## orthorhombic Hf1 O2 in Pca21, W substitutional on Hf (WHf), charge -3, spin 1/2, about C1 symmetry, nucleus: Hf with 7 O at 2.03 to 2.28 Å, 3.04 Å from the atom with the most spin
r2SCAN on HSE06 geometries results
remark: the electron may be partly the host's own
spin-up minus spin-down electron count in the atom's Voronoi cell: 0.000 electrons